DFT results

Calculations on SbSe2I7 (No. 11) with r2SCAN+D4 yield a ΔHf of -0.07 eV atom⁻¹.

Calculations on BeBa2P2 (No. 72) with r²SCAN yield an average volume per atom of 26.9 A^3/atom.

Calculations on Ra3PtSn (Pnma) with r²SCAN yield a ΔHf of -0.67 eV atom⁻¹.

Calculations on LaPtSb (P63mc) with the RPA on formation and cohesion (on PBEsol's orbitals) yield an ACFDT-RPA formation energy of -1.25 eV atom⁻¹.